Relaxed structures from a DFT study of F in place of N at the 180° domain wall on (21-30) in wurtzite GaN

They can include metastable forms and reference structures, such as a clean host or a free molecule. Learned potentials proposed many of the starting structures, and made any amorphous part.

The defect with the wall at one place (FGa108N107, charge +2), relaxed in r2SCAN+rVV10:
216
Lattice="10.3488 0 0 0 8.4054 0 -0.0001 2.9988 28.1843" pbc="T T T"
N 2.785 0.243 0.393
N 7.959 0.243 0.393
Ga 4.759 0.259 0.399
Ga 9.933 0.259 0.399
N 0.197 2.028 0.743
Ga 2.172 2.012 0.743
N 5.371 2.029 0.744
Ga 7.346 2.011 0.744
N 2.78 5.657 1.443
Ga 4.759 5.661 1.45
N 7.955 5.657 1.443
Ga 9.934 5.661 1.449
Ga 2.15 7.441 1.744
Ga 7.325 7.441 1.744
N 0.213 7.449 1.76
N 5.387 7.45 1.761
Ga 4.736 2.65 2.444
Ga 9.91 2.649 2.443
N 2.795 2.651 2.456
N 7.97 2.651 2.456
N 0.209 4.44 2.803
Ga 2.151 4.446 2.787
N 5.384 4.441 2.804
Ga 7.326 4.446 2.787
N 2.791 8.053 3.49
Ga 4.737 8.056 3.486
N 7.966 8.052 3.49
Ga 9.911 8.055 3.484
N 0.204 1.447 3.838
Ga 2.152 1.444 3.829
N 5.379 1.447 3.839
Ga 7.326 1.444 3.829
N 2.791 5.048 4.533
Ga 4.737 5.048 4.524
N 7.966 5.048 4.533
Ga 9.912 5.048 4.522
N 0.205 6.848 4.873
Ga 2.155 6.849 4.859
N 5.379 6.848 4.875
Ga 7.327 6.848 4.859
N 2.791 2.048 5.572
Ga 4.739 2.047 5.557
N 7.965 2.048 5.573
Ga 9.913 2.047 5.554
N 0.204 3.845 5.917
Ga 2.152 3.847 5.9
N 5.378 3.847 5.919
Ga 7.325 3.847 5.899
N 2.791 7.451 6.609
Ga 4.739 7.452 6.591
N 7.965 7.451 6.61
Ga 9.912 7.453 6.584
Ga 2.152 0.845 6.937
Ga 7.323 0.845 6.937
N 0.203 0.845 6.956
N 5.377 0.845 6.958
Ga 4.736 4.449 7.631
Ga 9.909 4.446 7.625
N 2.789 4.449 7.651
N 7.963 4.45 7.652
N 0.205 6.246 7.987
Ga 2.155 6.249 7.971
N 5.375 6.25 7.996
Ga 7.321 6.249 7.971
N 2.787 1.447 8.691
Ga 4.736 1.447 8.669
N 7.962 1.446 8.692
Ga 9.907 1.451 8.66
N 0.199 3.249 9.038
Ga 2.149 3.246 9.01
N 5.372 3.248 9.037
Ga 7.317 3.245 9.007
N 2.784 6.852 9.73
Ga 4.733 6.856 9.703
N 7.963 6.851 9.733
Ga 9.906 6.861 9.671
N 0.2 8.651 10.072
Ga 2.152 8.653 10.053
N 5.371 8.652 10.079
Ga 7.316 8.653 10.053
Ga 4.73 3.846 10.745
Ga 9.892 3.851 10.733
N 2.781 3.85 10.768
N 7.954 3.85 10.768
N 0.204 5.645 11.112
Ga 2.159 5.647 11.086
N 5.364 5.649 11.113
Ga 7.3 5.642 11.077
Ga 4.731 9.25 11.793
N 2.778 9.252 11.813
N 7.963 9.256 11.814
Ga 9.906 9.266 11.764
Ga 2.16 2.649 12.129
Ga 7.299 2.649 12.119
N 5.364 2.648 12.152
N 0.204 2.668 12.151
Ga 9.818 6.415 12.65
N 2.776 6.254 12.843
Ga 4.761 6.263 12.827
N 7.947 6.25 12.85
N 0.199 8.062 13.206
Ga 2.156 8.061 13.192
N 5.364 8.056 13.2
Ga 7.299 8.071 13.193
Ga 9.829 3.034 13.848
N 2.785 3.243 13.885
Ga 4.763 3.227 13.888
N 7.955 3.256 13.887
F 0.195 5.034 14.24
N 5.369 5.046 14.241
Ga 2.416 5.051 14.243
Ga 7.319 5.053 14.245
N 2.792 8.648 14.929
N 7.966 8.649 14.929
Ga 4.733 8.652 14.945
Ga 9.895 8.651 14.952
N 0.2 2.043 15.256
Ga 2.19 2.033 15.262
N 5.355 2.034 15.256
Ga 7.323 2.028 15.261
N 2.759 5.657 15.969
Ga 4.784 5.675 15.985
N 7.965 5.662 15.951
Ga 9.865 5.779 16.186
N 0.224 7.475 16.293
Ga 2.202 7.451 16.317
N 5.359 7.451 16.306
Ga 7.324 7.45 16.307
N 2.237 2.638 17.088
Ga 5.427 2.65 17.115
N 7.405 2.627 17.087
Ga 0.272 2.653 17.122
N 4.827 4.428 17.443
Ga 2.857 4.399 17.476
Ga 7.991 4.382 17.474
N 9.991 4.418 17.46
N 7.419 8.048 18.133
N 2.253 8.053 18.14
Ga 0.29 8.08 18.198
Ga 5.437 8.06 18.176
Ga 2.877 9.841 18.474
N 4.81 9.848 18.461
Ga 8.043 9.832 18.469
N 9.984 9.854 18.457
Ga 0.295 5.045 19.199
N 2.229 5.047 19.156
Ga 5.456 5.047 19.176
N 7.398 5.047 19.154
Ga 2.876 6.842 19.518
N 4.814 6.838 19.503
Ga 8.042 6.844 19.511
N 9.989 6.839 19.492
N 2.229 10.448 20.188
N 7.406 10.446 20.185
Ga 0.285 10.454 20.223
Ga 5.46 10.451 20.218
N 4.817 3.843 20.538
N 9.988 3.843 20.542
Ga 2.873 3.837 20.563
Ga 8.04 3.837 20.561
N 2.228 7.444 21.229
N 7.405 7.443 21.227
Ga 0.283 7.446 21.258
Ga 5.458 7.446 21.256
Ga 2.867 9.244 21.592
N 4.816 9.245 21.575
Ga 8.04 9.244 21.591
N 9.989 9.244 21.573
Ga 0.28 4.443 22.294
N 2.227 4.444 22.27
Ga 5.454 4.443 22.289
N 7.401 4.444 22.269
Ga 2.867 6.244 22.632
N 4.814 6.242 22.616
Ga 8.04 6.243 22.63
N 9.988 6.242 22.615
Ga 0.278 9.846 23.327
N 2.227 9.846 23.309
Ga 5.452 9.846 23.327
N 7.401 9.846 23.309
Ga 2.868 3.241 23.664
N 4.814 3.242 23.654
Ga 8.042 3.24 23.664
N 9.988 3.24 23.655
N 2.227 6.843 24.348
N 7.401 6.842 24.348
Ga 0.28 6.846 24.36
Ga 5.454 6.846 24.36
Ga 2.869 8.64 24.7
N 4.814 8.643 24.696
Ga 8.042 8.64 24.7
N 9.989 8.643 24.696
Ga 0.28 3.843 25.402
N 2.222 3.849 25.383
Ga 5.454 3.843 25.401
N 7.396 3.848 25.383
Ga 2.869 5.64 25.744
N 4.81 5.638 25.731
Ga 8.043 5.64 25.744
N 9.984 5.638 25.73
N 2.218 9.245 26.425
N 7.393 9.245 26.425
Ga 0.281 9.253 26.442
Ga 5.455 9.253 26.443
Ga 2.846 11.034 26.738
N 4.825 11.038 26.744
Ga 8.02 11.034 26.738
N 9.999 11.037 26.744
Ga 0.259 6.278 27.444
N 2.234 6.261 27.443
Ga 5.433 6.278 27.444
N 7.409 6.261 27.443
Ga 2.846 8.03 27.788
N 4.821 8.046 27.793
Ga 8.021 8.03 27.788
N 9.995 8.046 27.793

The defect with the wall at one place (FGa108N107, charge +2), relaxed in r2SCAN+rVV10:
216
Lattice="10.3488 0 0 0 8.4054 0 -0.0001 2.9988 28.1843" pbc="T T T"
N 2.786 0.243 0.393
N 7.96 0.243 0.393
Ga 4.76 0.259 0.4
Ga 9.935 0.259 0.399
N 0.198 2.029 0.742
Ga 2.173 2.012 0.743
N 5.372 2.029 0.743
Ga 7.348 2.012 0.743
N 2.782 5.657 1.443
N 7.956 5.657 1.443
Ga 9.935 5.66 1.449
Ga 4.761 5.661 1.45
Ga 2.152 7.441 1.744
Ga 7.326 7.441 1.745
N 0.214 7.449 1.76
N 5.388 7.45 1.761
Ga 4.738 2.649 2.444
Ga 9.912 2.649 2.443
N 2.797 2.651 2.456
N 7.972 2.65 2.456
N 0.211 4.44 2.803
Ga 2.153 4.446 2.787
N 5.385 4.441 2.804
Ga 7.328 4.446 2.787
N 2.793 8.052 3.49
Ga 4.739 8.055 3.487
N 7.967 8.051 3.491
Ga 9.913 8.054 3.485
N 0.206 1.446 3.838
Ga 2.154 1.443 3.829
N 5.381 1.447 3.839
Ga 7.328 1.443 3.829
N 2.793 5.046 4.533
Ga 4.739 5.047 4.525
N 7.968 5.046 4.534
Ga 9.914 5.046 4.523
N 0.207 6.846 4.873
Ga 2.156 6.848 4.86
N 5.381 6.847 4.876
Ga 7.329 6.847 4.86
N 2.793 2.046 5.572
Ga 4.74 2.046 5.557
N 7.967 2.046 5.573
Ga 9.914 2.046 5.554
N 0.206 3.844 5.918
Ga 2.154 3.846 5.901
N 5.38 3.846 5.919
Ga 7.327 3.846 5.901
N 2.792 7.45 6.61
N 7.966 7.449 6.612
Ga 4.74 7.45 6.592
Ga 9.913 7.451 6.585
Ga 2.153 0.844 6.937
Ga 7.325 0.843 6.937
N 0.204 0.843 6.956
N 5.378 0.844 6.958
Ga 4.737 4.447 7.632
Ga 9.91 4.444 7.627
N 2.79 4.447 7.652
N 7.964 4.448 7.653
N 0.206 6.243 7.989
Ga 2.155 6.247 7.971
N 5.376 6.248 7.997
Ga 7.322 6.247 7.972
N 2.787 1.446 8.691
Ga 4.736 1.446 8.668
N 7.962 1.445 8.692
Ga 9.908 1.449 8.661
N 0.199 3.246 9.04
Ga 2.149 3.244 9.012
N 5.372 3.246 9.039
Ga 7.317 3.243 9.009
N 2.784 6.849 9.731
N 7.962 6.848 9.735
Ga 4.733 6.853 9.704
Ga 9.905 6.857 9.674
N 0.2 8.648 10.072
Ga 2.151 8.65 10.052
N 5.37 8.65 10.077
Ga 7.315 8.65 10.052
Ga 4.73 3.846 10.747
Ga 9.891 3.848 10.736
N 2.78 3.847 10.771
N 7.953 3.847 10.77
N 0.202 5.641 11.114
Ga 2.158 5.645 11.088
N 5.364 5.649 11.114
Ga 7.3 5.64 11.08
N 2.776 9.25 11.81
Ga 4.727 9.248 11.789
N 7.96 9.253 11.812
Ga 9.902 9.259 11.762
Ga 2.159 2.646 12.133
Ga 7.299 2.646 12.125
N 5.362 2.645 12.155
N 0.202 2.66 12.153
Ga 9.824 6.4 12.664
N 2.774 6.255 12.846
Ga 4.76 6.261 12.831
N 7.947 6.25 12.856
N 0.195 8.059 13.205
Ga 2.152 8.064 13.191
N 5.361 8.059 13.198
Ga 7.297 8.074 13.192
Ga 9.826 3.03 13.847
N 2.775 3.232 13.89
Ga 4.759 3.227 13.884
N 7.948 3.248 13.892
F 0.2 5.025 14.211
Ga 2.415 5.044 14.238
N 5.36 5.049 14.244
Ga 7.314 5.047 14.238
Ga 4.725 8.648 14.939
Ga 9.889 8.63 14.95
N 2.779 8.654 14.926
N 7.957 8.658 14.926
N 0.202 2.041 15.281
Ga 2.152 2.039 15.302
N 5.367 2.039 15.28
Ga 7.298 2.038 15.309
N 2.789 5.647 15.982
N 7.952 5.647 15.977
Ga 4.759 5.66 16.014
Ga 9.806 5.748 16.279
N 0.203 7.449 16.291
Ga 2.189 7.449 16.301
N 5.347 7.45 16.298
Ga 7.31 7.46 16.292
N 2.773 2.656 16.993
Ga 4.752 2.672 17.007
N 7.952 2.658 16.991
Ga 9.917 2.673 17.009
N 0.209 4.435 17.345
Ga 2.189 4.423 17.365
N 5.356 4.445 17.352
Ga 7.316 4.41 17.367
N 2.248 8.046 18.126
N 7.413 8.044 18.122
Ga 0.289 8.087 18.183
Ga 5.435 8.068 18.163
Ga 2.858 9.817 18.507
N 4.828 9.839 18.481
Ga 8.021 9.81 18.505
N 10.001 9.843 18.478
Ga 0.288 5.058 19.244
N 2.252 5.052 19.178
Ga 5.437 5.062 19.22
N 7.419 5.053 19.175
Ga 2.879 6.841 19.51
Ga 8.043 6.84 19.504
N 9.987 6.846 19.485
N 4.812 6.851 19.5
Ga 0.287 10.454 20.213
N 2.227 10.453 20.193
Ga 5.461 10.453 20.209
N 7.402 10.453 20.192
N 4.815 3.839 20.543
Ga 8.043 3.844 20.55
N 9.987 3.837 20.544
Ga 2.877 3.839 20.556
N 2.229 7.448 21.224
N 7.407 7.448 21.222
Ga 0.284 7.454 21.256
Ga 5.461 7.455 21.256
Ga 2.871 9.245 21.597
Ga 8.043 9.246 21.596
N 9.991 9.249 21.574
N 4.817 9.251 21.576
Ga 0.284 4.444 22.298
N 2.229 4.444 22.268
Ga 5.459 4.445 22.294
N 7.404 4.444 22.267
Ga 2.868 6.245 22.627
N 4.816 6.245 22.612
Ga 8.04 6.245 22.626
N 9.99 6.244 22.61
Ga 0.279 9.848 23.327
N 2.228 9.849 23.311
Ga 5.453 9.849 23.327
N 7.403 9.849 23.31
Ga 2.87 3.243 23.664
N 4.815 3.244 23.656
Ga 8.043 3.244 23.663
N 9.989 3.242 23.656
N 2.228 6.844 24.345
N 7.403 6.844 24.345
Ga 0.281 6.848 24.358
Ga 5.455 6.848 24.358
Ga 2.87 8.641 24.701
N 4.816 8.644 24.696
Ga 8.044 8.641 24.7
N 9.99 8.644 24.695
Ga 0.281 3.844 25.403
N 2.223 3.85 25.383
Ga 5.455 3.845 25.402
N 7.398 3.85 25.383
Ga 2.87 5.642 25.743
N 4.811 5.64 25.73
Ga 8.044 5.641 25.742
N 9.986 5.639 25.728
N 2.22 9.245 26.425
N 7.394 9.245 26.425
Ga 0.282 9.254 26.442
Ga 5.456 9.254 26.443
Ga 2.848 11.035 26.738
N 4.827 11.038 26.744
Ga 8.021 11.034 26.738
N 10.001 11.038 26.744
Ga 0.26 6.278 27.443
N 2.236 6.261 27.442
Ga 5.435 6.279 27.444
N 7.41 6.261 27.442
Ga 2.848 8.031 27.788
N 4.822 8.047 27.793
Ga 8.022 8.031 27.788
N 9.997 8.046 27.793
